Task: estimate the r²SCAN result for PdSi6 (R-3m, rhombohedral).
Answer: ρ 3.54 g cm⁻³, energy relative to the most stable decomposition products 222 meV/atom, cohesive energy 4.51 eV per atom and N(E_F) 0.13 per eV per atom

Task: estimate the r2SCAN+U+rVV10 result for Mg2B6O9ClF2(NO3) (P3, trigonal) (no spin).
Answer: ρ 2.58 g cm⁻³